Calculated properties

| crystal | space group | system | theory | remark | result |
|---|---|---|---|---|---|
| ordered Sc0.6In0.4N | #166 | - | DFT-PBEsol | - | volume 11.7 A^3/atom |
| Pb4ZnS5 | #79 | - | DFT-PBEsol | - | formation energy -0.53 eV/atom |
| SnSi5C6 | #156 | - | PET-OMat-S (machine-learned potential) | - | minimum optical phonon frequency ω_min at the Γ point (imaginary modes negative) 95.88 cm^-1; directionally averaged lattice thermal conductivity κ_L at room temperature 122.3 W/(m K); lattice thermal conductivity perpendicular to the c axis at room temperature 158.6 W/(m K); κ_L along the c axis at room temperature 49.52 W/(m K); Tr(κ_L)/3 at room temperature with zero isotopic mass variance 148.1 W/(m K) |
| TaTiC | Cm | - | PET-OMat-S (machine-learned potential) | - | incompressibility 211 GPa |
| Ni2Ge | P63/mmc | -1% biaxial strain in the (11-20) plane | DFT-HSE06 | - | volume 11.4 A^3/atom |
| D022 VNi3 | - | - | HSEsol | without LO-TO splitting | maximum zone-center phonon frequency (no LO-TO splitting) 296 cm^-1 |
| TiNb2CN2 | Cm | - | DFT-r2SCAN | - | volume 10.7 A^3/atom |
| MgPb2SnS4 | #10 | - | DFT-PBEsol | - | minimum optical phonon frequency ω_min at the Γ point (imaginary modes negative) 43.35 cm^-1 |
| MoPt2-type WPt2 | - | -0.75% uniaxial strain along [100] | DFT-HSE06 | - | electronic density of states near the Fermi level (within about 0.2 eV) 0.433 states/eV per atom; average v_F 6.895 10⁵ m/s |
| CaNi3Al2 | P6/mmm | - | SevenNet-l3i5 (machine-learned potential) | - | incompressibility 116 GPa |
| Hf2ZrS3Se3 | #156 | at 2 GPa | rVV10 | - | volume 23.2 A^3/atom |
| KLaO2 | #194 | - | DFT-HSE06 | doubtful: it includes the strain energy of another functional's geometry | formation energy -2.74 eV/atom |
| wurtzite-derived Mg2PN3 | - | +1% uniaxial strain along [001] | r2SCAN+D3(BJ) | - | minimum optical phonon frequency ω_min at the Γ point (imaginary modes negative) 239.4 cm^-1; mean high-frequency relative permittivity 3.959; mean long-wavelength refractive index 1.990 |
| CaRhPtO6 | #149 | - | PET-OMat-S (machine-learned potential) | without LO-TO splitting | maximum zone-center phonon frequency (no LO-TO splitting) 592 cm^-1 |
| NaAlTe2 | #5 | - | DFT-PBEsol | - | static dielectric constant ε_0 5.3 |
| Ni2CuSn | I4/mmm | +2% biaxial strain in the (001) plane | DFT-r2SCAN | without LO-TO splitting | maximum zone-center phonon frequency (no LO-TO splitting) 242 cm^-1 |